Calculated properties

pristine Rh(111), band of the bend of SiH bonded to three Rh (2 modes per cell) at the reacting site after the step SiH2Cl* → SiH2* + Cl* (earlier: SiH2Cl2 dissociates at its bond to Cl), lateral cell size 1.0 nm²; r2SCAN+rVV10 (remark: such values missed their lab check in r2SCAN+rVV10; the product may have lower forms); harmonic wavenumber of the lowest mode in the band: 488 cm^-1; harmonic vibrational frequency of the band's highest mode: 504 cm^-1
a-GaZnO (Ga:Zn = 1:5), O atom (neighbours Ga at 1.79 Å (which has 4 O), Zn at 1.89 Å (3 O), Zn at 1.97 Å (4 O); 3.08 Å from the defect) at an O vacancy holding one H (charge 0; as H on metal; the missing O was bonded to 4 Zn; nearest metals Zn at 1.9 Å, Zn at 2.0 Å, Zn at 2.1 Å, Zn at 2.4 Å and Zn at 3.6 Å); LAK on r2SCAN geometries (remark: a learned potential made the glass; this form is never the stable one in HSE06); s-projected atomic spin population (PAW sphere): 0.005 electrons; p-orbital spin population in the atom's PAW sphere: 0.053 electrons
bare Ta(110), Cl atom (bonded to 3 Ta of the surface) of the adsorbed product of the step AlCl3 → AlCl2* + Cl*, coverage 0.81 per nm²; r2SCAN+rVV10 (remark: the product may have lower forms); min. Cl-Ta bond length (to surface): 2.54 Å; maximum Cl–Ta bond distance to the substrate: 2.67 Å; z coordinate relative to the highest non-hydrogen atom of the slab without adsorbate: 1.8 Å
the gas-phase dissociative electron attachment e⁻ + Sn(Me-amd)2 → Sn(Me-amd) + Me-amd⁻, Me-amd: N,N'-dimethylacetamidinato; ωB97M-V//ωB97X-D3(BJ) (remark: not checked against measurements); thermodynamic threshold (T = 0 K): 1.43 eV
zircon-type hafnium silicate, cobalt on the hafnium site, charge +1, spin 3, about C1 symmetry, nucleus: Co with 5 O at 1.93 to 2.13 Å, part of the defect and with the most spin; DD-PBE0 on HSE06 geometries (remark: transition-metal guests' couplings missed their lab check; a lower, rearranged state exists; the ground state is unsure; the orbital term is left out, and may be large); isotropic HFC a_iso for cobalt-59: -119 MHz; b(⁵⁹Co) (defined by A_∥ = a + 2b): 29.8 MHz
bare alpha-Al2O3 (0001), Cl atom (bonded to Sn, and to Al of the surface) of intact adsorbed SnCl4, coverage 0.73 × 10¹⁴ cm⁻²; r2SCAN on r2SCAN+rVV10 geometries (remark: partly dissociated, with a bond stretched by over 18%; at best metastable, as a reacted form is lower); Q_Bader of Cl (ground state): -0.69 e; Cl Bader charge (core-hole state, incl. hole charge): 0.01 e; increase in the adsorbate's Bader electron population with the core hole (an overestimate of the charge transfer): 0.20
diamond (Fd-3m) with 1.56% of the C atoms replaced by Tl (2.8×10²¹ cm⁻³), neutral dopants arranged periodically, fixed undoped r2SCAN cell, without spin-orbit interaction; DFT-r2SCAN (remark: not checked against measurements; the valence band edge is ill-defined); calculated mean position of the second-lowest majority-spin-channel impurity band within the gap with respect to the valence-band top: 0.89 eV; calculated bottom of the second-lowest majority-spin impurity band in the gap above the valence band edge: 0.73 eV; calculated second-lowest majority-spin in-gap impurity band, top above E_VBM: 1.20 eV; band filling of the second-lowest majority-channel impurity band inside the gap: 100 %; on-site Tl contribution to the second-lowest majority-channel impurity band in the forbidden gap: 24 %; contribution from atoms neighbouring the Tl impurity to the second-lowest-lying majority-spin defect band in the gap: 36 %
gaseous ZrCpH, name: (cyclopentadienyl)hydridozirconium; binary-encounter-Bethe (BEB) theory on G0W0 levels//ωB97X-D3(BJ) (remark: not checked against measurements); σ_max (total electron-impact ionization): 18.7 Å²; electron ionization (EI) cross-section peak energy: 65 eV
amorphous Si2N2O with 1.7 NH2, 3.4 OH and 3.4 NH per nm², recoil ejection of Si(OH) from the surface, kick along the outward normal to the group Si(OH) as a whole, which has 1 Si-O and 2 Si-N bonds to the surface and whose Si lies 2.26 Å below the highest atom, 1.18 nm² cell at 0 K; DFT-r2SCAN (remark: a learned potential made the glass); pre-recoil Si–O bond distance between the kicked species and the surface: 1.66 Å; mean Si–N anchoring bond length, pre-kick: 1.71 Å; Si-O bond distance internal to the group, pre-kick: 1.62 Å; O-H bond distance internal to the group, pre-kick: 0.98 Å; group Bader charge q_Bader before recoil: 2.32 e; initial Bader charge of the Si recoil atom: 3.14 e
a-GaZnO (Ga:Zn = 2:1), O atom (bonded to 3 Ga at 1.87 to 1.95 Å), quenched structure 4, no defects; DFT-r2SCAN (remark: such values missed their lab check; a learned potential made the glass); ¹⁷O QCC (C_Q): 6.37 MHz; η_Q: 0.34
a-InGaZnO4 (cooling rate 270 K/ps), O atom (bonded to 2 Ga and 1 Zn; 3.03 Å from the defect) at interstitial H (charge -1; as a hydroxyl; nearest metals Zn at 2.3 Å, Zn at 2.4 Å, In at 3.0 Å, Ga at 3.0 Å and In at 3.0 Å); HSE06 on r2SCAN geometries (remark: such values missed their lab check; a learned potential made the glass; metals trap two of the electrons, and in HSE06 such forms are almost never as stable as charge +1); ¹⁷O QCC (C_Q): 4.95 MHz
interstitial C near the interface of nitrided SiO2 on the polar faces of 4H-SiC, 0.6 Å into the amorphous SiO2 from interface 2, the C face, (000-1), of 4H-SiC against nitrided SiO2, bonded to 1 C + 1 O at charge +2, bonded to 1 C + 1 O + 1 Si at charge -2; DFT-r2SCAN (remark: one site in one model; includes a wider rearrangement of the stack; the same calculation in HSE06 missed its lab check); effective correlation energy U (negative for negative-U behavior), charge state +1: 0.11 eV
gaseous NbCl5(SMe2), name: pentachloro(dimethyl sulfide)niobium; G0W0@ωB97X-D3(BJ)//ωB97X-D3(BJ) (remark: not checked against measurements); negative of the energy of occupied level 1 relative to vacuum, counted from the highest, degenerate levels grouped: 10.2 eV; negative of the energy of occupied level 2 relative to vacuum, counted from the highest, degenerate levels grouped: 10.6 eV; negative of the energy of occupied level 3 relative to vacuum, counted from the highest, degenerate levels grouped: 11.2 eV; negative of the energy of occupied level 4 relative to vacuum, counted from the highest, degenerate levels grouped: 11.7 eV; negative of the energy of occupied level 5 relative to vacuum, counted from the highest, degenerate levels grouped: 12.5 eV; negative of the energy of occupied level 6 relative to vacuum, counted from the highest, degenerate levels grouped: 13.0 eV
gaseous TaCl2(NH2), name: amidodichlorotantalum; binary-encounter-Bethe (BEB) theory on G0W0 levels//ωB97X-D3(BJ) (remark: not checked against measurements; a ground state's spin is unsure; spin-contaminated); electron-impact TICS at 8 eV: 0.212 Å²; electron-impact TICS at 10 eV: 0.796 Å²; electron-impact TICS at 12 eV: 1.41 Å²; electron-impact TICS at 15 eV: 3.54 Å²; electron-impact TICS at 20 eV: 7.16 Å²; electron-impact TICS at 30 eV: 11.6 Å²
prereaction complex for the ligand exchange ReCl5(g) + SiH(CH3)3(g) → ReHCl4(g) + SiCl(CH3)3(g), multiplicity = 3; ωB97X-V; Si–Cl distance (bond formed in the reaction): 3.51 Å; Si–Cl Mayer BO (bond made in the reaction): 0.02
the reaction SiH3CH3* → SiH2CH3* + H* on Si-terminated TaSi2(10-12) precovered with 7.9 Br per nm², 1.53 nm² cell; rev-vdW-DF2 (remark: this method missed its lab check on clean surfaces' barriers; the surface itself rearranges; an adsorbed state may be short-lived; the layer has a lower arrangement that the search missed; the layer rearranges into a higher form than its reference, and a lower one may exist; may include a further rebuilding of the surface; only an estimate, as no saddle converged); energy barrier for the surface reaction from the adsorbed initial state: 1.26 eV
Si3H8 adsorbed on the F-precovered (14.5 nm⁻²), Si-terminated (112) surface of tetragonal MoSi2, simulation cell of 1.24 nm² in the surface plane; RPBE//rev-vdW-DF2 (remark: the same calculation in rev-vdW-DF2 missed its lab check on clean surfaces; the surface itself rearranges; the layer rearranges into a lower form than its reference; may include a further rebuilding of the surface); E_ads (negative if bound): 0.30 eV; ΔΔE_ads vs. clean surface (positive = weaker binding): 0.03 eV
Ta_6 cluster on β-Si3N4(10-10) with 4.5 NH2 and 4.5 NH groups per nm², no chemical reaction with the support; rev-vdW-DF2 (remark: the same calculation in r2SCAN+rVV10 missed its lab check; rests on an intact structure that is metastable against reacting with the surface; the flat form isn't level); energy of the heaped or upright form relative to the flat-lying form: -4.69 eV
initially bare diamond(100), with symmetric dimers (2×1), after adsorbing 4.0 HF per nm², removal of one surface atom as CF4(g), lateral cell area of 1.01 nm²; r2SCAN+rVV10 (remark: not checked against measurements; an upper bound; r2SCAN+rVV10's magnetism here may be an artefact); lowest removal energy found among the sites, with any ligands supplied by the surface: 12.60 eV
hydroxylated (001) face of monoclinic-phase ZrO2 with bridge-bonded OH at an areal density of 7.5 nm⁻², band of the Zr-O stretch of OH bonded to two Zr (mixed with the bend of OH bonded to two Zr; one mode per cell) at the reacting site after the step O-H* + MoO2Cl2 → O-MoO2Cl* + HCl, lateral cell size 1.1 nm²; DFT-PBEsol (remark: not checked against measurements; the product may have lower forms; less sure, as it couples to atoms that were held; rough, from few k-points); in-plane IR intensity per cell (x + y): 500 km/mol
clean Si0.25Ge0.75(001) (2 × 1), band of the antisymmetric C-H stretch of CH3 bonded to Si (2 modes per cell) at the reacting site after the step SiH3CH3(g) → SiH2CH3* + H* (at the two atoms of one dimer (bare Si and bare Si)), lateral cell size 2.5 nm²; rev-vdW-DF2 (remark: the product may have lower forms); harmonic band position averaged over modes with intensities as weights: 3012 cm^-1
dissociation of adsorbed SiH2Cl2 into adsorbed SiHCl2 and adsorbed H on the Si-terminated (011) surface of PtSi (b < a < c setting) precovered with 15.8 Si per nm², simulation cell of 1.58 nm² in the surface plane; r2SCAN+rVV10//rev-vdW-DF2 (remark: the same calculation in rev-vdW-DF2 missed its lab check on clean surfaces' barriers; the search may have missed a lower arrangement of the layer; it binds differently on the clean surface); transition-state energy relative to that on the clean surface, both referenced to the gas phase: 0.34 eV
gallium nitride (space group P63mc), interstitial beryllium at an undissociated basal-plane screw dislocation, Burgers vector 1/3⟨11-20⟩, line along ⟨11-20⟩, core structure: shuffle set, in the middle of a six-membered ring, one defect per 12.7 Å of line; HSE06 on r2SCAN geometries (remark: not checked against measurements); thermodynamically stable defect charge state at the core, midgap Fermi level: 2 e; most stable charge state in the bulk with the Fermi level at mid-gap: 2 e; +2/+1 charge-state transition energy at the dislocation core, referenced to the bulk valence band edge: 1.92 eV; +1/0 charge-state transition energy at the dislocation core, referenced to the bulk valence band edge: 2.07 eV
Si(NH2)2(OH)-NH2 + 2 HF reaction in water (Si–N cleavage, silicon nitride cluster model), 3 extra explicit H2O, [preassociated etchant] = 1 M, associative alternative to the lowest-energy path found; PBE0-D3(BJ)/SMD//B3LYP-D4 (remark: this method missed its lab check; ωB97M-V's Si-N barriers are far below those from measured etch rates); ΔG‡(25 °C, largest rise from reactants or any earlier minimum): 53.1 kJ mol⁻¹
gallium(III) oxide (space group R-3c), corundum phase, relaxed shear deformation on the (0001) plane in the [-1100] direction; DFT-r2SCAN; stiffness of the softest long-wavelength acoustic mode at a shear strain of 14%: 41.1 GPa
gas-phase dissociative ionization e⁻ + CuCp(CO) → CuCp + CO⁺ + 2 e⁻; CCSD(T)//ωB97X-D3(BJ) (remark: not checked against measurements); thermodynamic threshold (T = 0 K): 16.10 eV
α-cristobalite SiO2(101) slab bearing 4.9 single silanols (≡Si-OH) per square nanometer of surface, band of the O-H stretch of OH bonded to Hf and Si (one mode per cell) at the reacting site after the step O-Hf(NEtMe)(OH)2* + H2O → O-Hf(OH)3* + HNEtMe (earlier: Hf(NEtMe)4 binds at O-H and loses NEtMe as HNEtMe, then H2O replaces the grafted group's NEtMe with OH, releasing HNEtMe (twice)), lateral cell size 1.6 nm²; DFT-PBEsol (remark: not checked against measurements; the product may have lower forms); IR intensity per cell with the field normal to the surface: 20 km/mol
prereaction complex for the ligand exchange TaH(CH3)3Cl(g) + BH3(g) → TaH2(CH3)3(g) + BH2Cl(g), 2S+1 = 1; PW6B95-D3(BJ)//ωB97X-D3(BJ) (remark: not checked against measurements); enthalpy change from the free reactants at 298 K: -195.6 kJ mol⁻¹
aluminum nitride, calcium on the aluminum site adjacent to calcium on the aluminum site, charge -1, spin 1/2, about Cs symmetry, nucleus: Al with 4 N at 1.87 to 1.90 Å, 4.5 Å from the atom with the most spin, mean of 2 alike; DFT-HSE06 (remark: the sign means little, as η is near 1); e²qQ/h of ²⁷Al: -2.37 MHz; quadrupolar asymmetry parameter η_Q: 0.97
near-interface Ge dangling bond with three Ge back-bonds at HfO2/Ge(001), 0.6 Å into the Ge from interface 1, the upper (001) face of Ge against HfO2, total charge 0, reaction: Ge-H → H in one of that atom's back bonds; r2SCAN + harmonic transition-state theory (remark: one path at one site in one model; the bonds that change differ from those named; the reactants have a lower arrangement; only H's modes are counted; no tunnelling; not checked against measurements); KIE (k_H/k_D) of the forward reaction at 125 °C: 2.4; KIE (k_H/k_D) of the forward reaction at 400 °C: 1.8
Σ9 (221)[1-10] symmetric tilt grain boundary in face-centred cubic Cu with Te replacing Cu at the boundary, coverage of 1 Te per 0.39 nm² of grain boundary, strained in tension perpendicular to the boundary at 0 K without Poisson contraction, 80-site bicrystal supercell with a smallest lateral dimension of 5.1 Å and boundaries separated by 12 Å; DFT-r2SCAN (remark: not checked against measurements; less sure, as a step didn't converge; a rearranged structure's, as it gave way in part first, so it may depend much on the loading steps; usually a few % past an instability); ideal tensile strength σ_max (peak normal stress): 10.4 GPa
Ce-doped polar orthorhombic ZrO2 (Pca2₁) with Ce on 6.25% of cation sites, +3% biaxial strain relative to the polar phase's (001) plane, lowest-energy orientation for this phase, one Zr30Ce2O64 SQS cell; r2SCAN+rVV10 (remark: not checked against measurements); shortest axis of the pseudocubic unit cell: 4.995 Å; intermediate pseudocubic lattice parameter: 5.240 Å; longest pseudocubic lattice parameter: 5.447 Å